Calculations on IrTi5 (space group #65) with WC yield a DOS within ~0.2 eV of E_F of 1.379 states/eV per atom.

With LDA (VWN), we obtain for NiRhTaZn (space group #119) a DOS within ~0.2 eV of E_F of 0.591 states/eV per atom and an average v_F of 1.723 10⁵ m/s.

With r²SCAN, we obtain for AlBNP (space group #25) ((010) biaxial strain, ε = -3%) a DOS within ~0.2 eV of E_F of 0.149 states/eV per atom and a mean in-plane stress (negative in compression) of -6.557 GPa.

With TPSS, we obtain for Ru3V (space group #25) a DOS within ~0.2 eV of E_F of 0.982 states/eV per atom and an average v_F of 3.300 10⁵ m/s.

With GGA-PBEsol, we obtain for PtSn2 (space group #58) a DOS within ~0.2 eV of E_F of 0.466 states/eV per atom, an isotropically averaged Drude plasma energy of 5.947 eV and a mean ρ_0 × λ over crystal directions of 11.66 10⁻¹⁶ Ω m².

Calculations on Pb7Si (space group #160) with GGA-PBEsol yield a DOS within ~0.2 eV of E_F of 0.272 states/eV per atom, a VRH shear modulus G of 10.25 GPa, a Hill-averaged Young's modulus of 27.84 GPa, an elastic stiffness constant C11 of 47.35 GPa, an elastic stiffness constant C12 of 26.50 GPa and an elastic stiffness constant C13 of 23.34 GPa.

With r²SCAN, we obtain for MgLaNi2Ge2 (space group P-3m1) a DOS within ~0.2 eV of E_F of 0.612 states/eV per atom, an isotropically averaged Drude plasma energy of 4.473 eV, an ab-plane unscreened plasma frequency of 4.840 eV, a c-axis unscreened plasma energy of 3.630 eV, a mean ρ_0 × λ over crystal directions of 12.18 10⁻¹⁶ Ω m² and a basal-plane resistivity scaling figure of merit (ρ_0λ) of 10.31 10⁻¹⁶ Ω m².

With LDA, we obtain for rock-salt titanium nitride (space group #225) a DOS within ~0.2 eV of E_F of 0.397 states/eV per atom, an average v_F of 7.330 10⁵ m/s, an isotropically averaged Drude plasma energy of 7.960 eV and a mean ρ_0 × λ over crystal directions of 5.911 10⁻¹⁶ Ω m². Measurements on it find a plasma energy of 7 eV.

With vdW-DF-C09, we obtain for Ir2Nb (space group #63) a DOS within ~0.2 eV of E_F of 0.763 states/eV per atom.

Calculations on SrAuCuSi2 (space group I-4m2) (+0.8% uniaxial strain along [001]) with HSE yield a DOS within ~0.2 eV of E_F of 0.261 states/eV per atom, a strain-induced change in total energy of 0.590 meV per atom and a uniaxial tensile stress (negative in compression) of 0.982 GPa.

With SCAN+rVV10, we obtain for B2 PdCu (space group Pm-3m) a DOS within ~0.2 eV of E_F of 0.928 states/eV per atom and an average v_F of 3.171 10⁵ m/s.

With optB86b-vdW, we obtain for Ta2Si (space group I4/mcm) (-2.4% biaxial strain in the (110) plane) a DOS within ~0.2 eV of E_F of 0.537 states/eV per atom.

Calculations on TiV2Ir (space group F-43m) with r²SCAN yield a DOS within ~0.2 eV of E_F of 0.749 states/eV per atom, an average v_F of 3.683 10⁵ m/s, an isotropically averaged Drude plasma energy of 4.840 eV and a mean ρ_0 × λ over crystal directions of 10.56 10⁻¹⁶ Ω m².

Calculations on Al3Co2Ni (space group #12) with LDA yield a DOS within ~0.2 eV of E_F of 0.463 states/eV per atom.

Calculations on Hf3Sc2Zn (space group P4/mmm) with r²SCAN yield a DOS within ~0.2 eV of E_F of 1.100 states/eV per atom.

Calculations on HfCuGe (space group P63/mmc) with LAK yield a DOS within ~0.2 eV of E_F of 0.323 states/eV per atom.

Calculations on Ag3Ti (space group #194) ((0001) biaxial strain, ε = -1%) with HSE03 yield a DOS within ~0.2 eV of E_F of 0.495 states/eV per atom, a spin polarization near E_F of 18.19 % and a largest local spin magnetic moment μ_spin of 1.502 μ_B.

With rev-vdW-DF2, we obtain for V2BC (space group Amm2) a DOS within ~0.2 eV of E_F of 0.517 states/eV per atom and an average v_F of 3.878 10⁵ m/s.

With r²SCAN, we obtain for As4BIn4Sb (space group #160) a DOS within ~0.2 eV of E_F of 0.067 states/eV per atom.

Calculations on ordered Ga1.5Al0.5AsBi (space group #35) (at the lattice parameters of Ga3AlAs2Sb2) with GGA-PBEsol yield a DOS within ~0.2 eV of E_F of 0.035 states/eV per atom.

Calculations on ordered Pb2Ge1.5Si1.5 (space group #44) with GGA-PBEsol yield a DOS within ~0.2 eV of E_F of 0.158 states/eV per atom.

With WC, we obtain for Cu2InTa (space group #225) a DOS within ~0.2 eV of E_F of 0.493 states/eV per atom and an average v_F of 3.575 10⁵ m/s.

With rVV10, we obtain for InPt2SrTi (space group #119) a DOS within ~0.2 eV of E_F of 1.074 states/eV per atom.

With GGA-PBEsol, we obtain for Pd4AuSn (space group C2/m) (+1.5% uniaxial strain along [001], other dimensions held) a DOS within ~0.2 eV of E_F of 0.424 states/eV per atom, a strain-induced change in total energy of 2.534 meV per atom and a uniaxial tensile stress (negative in compression) of 3.295 GPa.